amorphous In-Ga oxide (In:Ga = 2:1), O atom (bonded to 1 In and 2 Ga; 2.58 Å from the defect) at an O vacancy holding two H (charge +2; as one H on metal and a hydroxyl; the missing O was bonded to 3 In and 1 Ga; nearest metals In at 2.1 Å, Ga at 2.1 Å, In at 2.4 Å, In at 2.6 Å and In at 3.3 Å) | r²SCAN (remark: not checked against measurements; a learned potential made the glass; without the cell's charged background, about 0.2 eV higher per unit of positive charge; with the core hole its sign may differ) | initial-state ΔBE(O 1s) vs. the O mean in the defect-free film: 0.13 eV | initial-state O 1s core-level shift (CLS) from the same atom's binding energy in the pristine structure: -0.02 eV
single Cu adatom on the Cu_0.75Au_0.25 surface alloy on Cu(100) (alloyed in the top layer only) | transition-state theory on r2SCAN+rVV10 (remark: not checked against measurements; the added element's arrangement is assumed) | site-to-site jump frequency per path along the easiest direction at 25 °C: 74 s⁻¹ | site-to-site jump frequency per path along the easiest direction at 100 °C: 10000 s⁻¹ | site-to-site jump frequency per path along the easiest direction at 250 °C: 2.9e+06 s⁻¹ | site-to-site jump frequency per path along the easiest direction at 400 °C: 6.7e+07 s⁻¹